W2MoPt (P21/m, #11) by r2SCAN -> 58.4 nm reflectivity calculated with time-dependent DFT 37.5 %, 30.4 nm reflectivity calculated with time-dependent DFT 1.76 %, attenuation length at a wavelength of 58.4 nm from time-dependent DFT 4.8 nm, attenuation length at a wavelength of 30.4 nm from time-dependent DFT 9.0 nm
Mo2Ru5BeB2 (P4/mbm) by r2SCAN -> 58.4 nm reflectivity calculated with time-dependent DFT 33.5 %, 30.4 nm reflectivity calculated with time-dependent DFT 1.26 %, attenuation length at a wavelength of 58.4 nm from time-dependent DFT 4.7 nm, attenuation length at a wavelength of 30.4 nm from time-dependent DFT 12.0 nm
CoPS3 (C2/m, #12) by r2SCAN -> 58.4 nm reflectivity calculated with time-dependent DFT 15.7 %, 30.4 nm reflectivity calculated with time-dependent DFT 0.29 %, attenuation length at a wavelength of 58.4 nm from time-dependent DFT 13.2 nm, attenuation length at a wavelength of 30.4 nm from time-dependent DFT 92.4 nm, 1/e absorption depth at 30.4 nm normalised to that at 58.4 nm 7.0
C2H (P-3m1, #164) by r2SCAN -> 58.4 nm reflectivity calculated with time-dependent DFT 30.1 %, 30.4 nm reflectivity calculated with time-dependent DFT 2.42 %, attenuation length at a wavelength of 58.4 nm from time-dependent DFT 5.5 nm, attenuation length at a wavelength of 30.4 nm from time-dependent DFT 25.8 nm
LiCl3 (Pnma) by r2SCAN -> 58.4 nm reflectivity calculated with time-dependent DFT 7.0 %, 30.4 nm reflectivity calculated with time-dependent DFT 0.23 %, attenuation length at a wavelength of 58.4 nm from time-dependent DFT 11.9 nm, attenuation length at a wavelength of 30.4 nm from time-dependent DFT 354.4 nm, 1/e absorption depth at 30.4 nm normalised to that at 58.4 nm 29.9
alpha-Si3N4 by r2SCAN -> 58.4 nm reflectivity calculated with time-dependent DFT 29.0 %, 30.4 nm reflectivity calculated with time-dependent DFT 0.90 %, attenuation length at a wavelength of 58.4 nm from time-dependent DFT 6.7 nm, attenuation length at a wavelength of 30.4 nm from time-dependent DFT 30.9 nm
Cs2LiAlBr6 (Fm-3m, #225) by LDA -> 58.4 nm reflectivity calculated with time-dependent DFT 8.1 %, 30.4 nm reflectivity calculated with time-dependent DFT 0.40 %, attenuation length at a wavelength of 58.4 nm from time-dependent DFT 15.5 nm, attenuation length at a wavelength of 30.4 nm from time-dependent DFT 114.6 nm, 1/e absorption depth at 30.4 nm normalised to that at 58.4 nm 7.4
Pt4B (Pmma) by LDA -> 58.4 nm reflectivity calculated with time-dependent DFT 22.6 %, 30.4 nm reflectivity calculated with time-dependent DFT 2.89 %, attenuation length at a wavelength of 58.4 nm from time-dependent DFT 4.7 nm, attenuation length at a wavelength of 30.4 nm from time-dependent DFT 10.3 nm
Li2MgSiS4 (Pnma) by LDA -> 58.4 nm reflectivity calculated with time-dependent DFT 5.9 %, 30.4 nm reflectivity calculated with time-dependent DFT 0.13 %, attenuation length at a wavelength of 58.4 nm from time-dependent DFT 25.9 nm, attenuation length at a wavelength of 30.4 nm from time-dependent DFT 480.4 nm
Co8S9Cl60 (C2, #5) by r2SCAN -> 58.4 nm reflectivity calculated with time-dependent DFT 11.1 %, 30.4 nm reflectivity calculated with time-dependent DFT 0.38 %, attenuation length at a wavelength of 58.4 nm from time-dependent DFT 9.3 nm, attenuation length at a wavelength of 30.4 nm from time-dependent DFT 157.5 nm, 1/e absorption depth at 30.4 nm normalised to that at 58.4 nm 17.0
Ra4BiS5 (I4/m, #87) by LDA -> 58.4 nm reflectivity calculated with time-dependent DFT 12.0 %, 30.4 nm reflectivity calculated with time-dependent DFT 0.17 %, attenuation length at a wavelength of 58.4 nm from time-dependent DFT 9.1 nm, attenuation length at a wavelength of 30.4 nm from time-dependent DFT 94.2 nm, 1/e absorption depth at 30.4 nm normalised to that at 58.4 nm 10.3
RbBa3S4 (Pm-3m, #221) by LDA -> 58.4 nm reflectivity calculated with time-dependent DFT 10.4 %, 30.4 nm reflectivity calculated with time-dependent DFT 0.37 %, attenuation length at a wavelength of 58.4 nm from time-dependent DFT 8.0 nm, attenuation length at a wavelength of 30.4 nm from time-dependent DFT 79.5 nm, 1/e absorption depth at 30.4 nm normalised to that at 58.4 nm 10.0
hexagonal NbB2 by LDA -> 58.4 nm reflectivity calculated with time-dependent DFT 35.2 %, 30.4 nm reflectivity calculated with time-dependent DFT 3.11 %, attenuation length at a wavelength of 58.4 nm from time-dependent DFT 7.7 nm, attenuation length at a wavelength of 30.4 nm from time-dependent DFT 8.6 nm
Li3VS4 (I-42m, #121) by LDA -> 58.4 nm reflectivity calculated with time-dependent DFT 5.6 %, 30.4 nm reflectivity calculated with time-dependent DFT 0.05 %, attenuation length at a wavelength of 58.4 nm from time-dependent DFT 22.5 nm, attenuation length at a wavelength of 30.4 nm from time-dependent DFT 266.4 nm
Li4P2S6 (P-31m, #162) by LDA -> 58.4 nm reflectivity calculated with time-dependent DFT 9.3 %, 30.4 nm reflectivity calculated with time-dependent DFT 0.21 %, attenuation length at a wavelength of 58.4 nm from time-dependent DFT 19.8 nm, attenuation length at a wavelength of 30.4 nm from time-dependent DFT 364.2 nm, 1/e absorption depth at 30.4 nm normalised to that at 58.4 nm 18.4
HfMo3N4 (P-3m1, #164) by LDA -> 58.4 nm reflectivity calculated with time-dependent DFT 23.8 %, 30.4 nm reflectivity calculated with time-dependent DFT 3.33 %, attenuation length at a wavelength of 58.4 nm from time-dependent DFT 5.4 nm, attenuation length at a wavelength of 30.4 nm from time-dependent DFT 6.4 nm